DFT results

Crystal, Space group, Case, Theory, Remark, Result
AuSeO3, P-1, self-trapped electron, r2SCAN+rVV10, -, energy gain upon self-trapping 0.46 eV; depth of the level below the bottom of the conduction band 1.05 eV; structural distortion energy ΔE_dist 0.59 eV; hopping barrier 0.24 eV
InGa₂Sb₃, "Cc, No. 9", self-localized hole, r2SCAN+rVV10, no self-trapped carrier was found, energy gain upon self-trapping 0.00 eV
defect chalcopyrite CdAl₂Te₄, "I4̄, No. 82", self-localized hole, r2SCAN+rVV10, no self-trapped carrier was found, energy gain upon self-trapping 0.00 eV
KNbS₂, "P6₃/mmc, No. 194", small electron polaron, DFT (r2SCAN), no self-trapped carrier was found, energy gain upon self-trapping 0.00 eV
BiCuPdSe₃, "P2₁2₁2₁, No. 19", self-localized hole, DFT (r2SCAN), no self-trapped carrier was found, energy gain upon self-trapping 0.00 eV
Sr₂ZrO₄, "Pbam, No. 55", small electron polaron, DFT (r2SCAN), -, energy gain upon self-trapping 0.30 eV; depth of the level below the bottom of the conduction band 1.37 eV; structural distortion energy ΔE_dist 1.07 eV; hopping barrier 0.13 eV
BaLa2O4, Pnma, self-trapped hole, DFT (r2SCAN), -, energy gain upon self-trapping 0.44 eV; height of the level above the top of the valence band 1.20 eV; structural distortion energy ΔE_dist 0.76 eV; hopping barrier 0.07 eV
ordered ZnGe₀.₅Si₀.₅P₂, "I4̄, No. 82", small electron polaron, DFT (r2SCAN), no self-trapped carrier was found, energy gain upon self-trapping 0.00 eV